Calculated properties

- triclinic Sc₃Zr₃Si₂P₄S₂₄Cl (P1, triclinic): DFT-HSE06 calculated minimum direct band gap 2.51 eV
- orthorhombic TlCoO₂ (Cmc2₁, orthorhombic): DFT-HSE06 calculated minimum direct band gap 2.42 eV
- hexagonal RbAu (P6₃/mmc, hexagonal): DFT-HSE06 calculated minimum direct band gap 2.77 eV, calculated band gap with SOC 2.40 eV
- monoclinic CuPtS₂ (P2₁, monoclinic): r2SCAN+rVV10 calculated minimum direct band gap 0.22 eV